Task: estimate the HSE06 ΔSCF on r2SCAN+rVV10 geometries result for a Si atom (bonded to N and 3 C) of intact adsorbed SiMe3(NMe2) on clean m-ZrO2(-111) (0.75 nm⁻² coverage) (remark: not checked against measurements).
Answer: core-level Si 2p3/2 binding-energy shift (relative to Si bonded to N and 3 C in gaseous SiMe3(NMe2)) 0.27 eV

Task: estimate the PBEsol ΔSCF on r2SCAN+rVV10 geometries result for a Si atom (in SiH3; bonded to 3 H, and to O of the surface) of the adsorbed product of the step O-H* + Si2H6 → O-SiH3* + SiH4 on α-cristobalite SiO2(101) slab with single (Q3) silanols at a coverage of 4.9 nm⁻² (0.61 nm⁻² coverage) (remark: not checked against measurements; the product may have lower forms).
Answer: core-level Si 2p3/2 binding-energy shift (relative to Si bonded to 3 H and Si in gaseous Si2H6) 0.68 eV

Q: What does HSE06 ΔSCF on r2SCAN+rVV10 geometries give for a Si atom (in C3H9Si; bonded to 3 C, and to N of the surface) of reacted SiHMe3 (split into C3H9Si (on N) and H (on Si)) on amorphous Si3N4 with NH2 and NH surface densities of 4.3 and 4.3 nm⁻², respectively (0.86 nm⁻² coverage) (remark: not checked against measurements; one small patch, and a learned potential made the glass; the surface is metastable, as it has a lower form; other products may be lower)?
A: The core-level Si 2p3/2 binding-energy shift (relative to Si bonded to H and 3 C in gaseous SiHMe3) is -1.24 eV.

Task: estimate the RPBE ΔSCF on r2SCAN+rVV10 geometries result for a Si atom (in ClSi; bonded to Cl, and to 2 Ru of the surface) of reacted Si2Cl6 (split into Cl3Si2 (on Ru) and 3 × Cl (on Al and Ru)) on clean RuAl(110) surface (1.00 nm⁻² coverage) (remark: not checked against measurements; other products may be lower).
Answer: core-level Si 2p3/2 binding-energy shift (relative to Si bonded to 3 Cl and Si in gaseous Si2Cl6, after adding the adsorbate-free surface's work function) -4.21 eV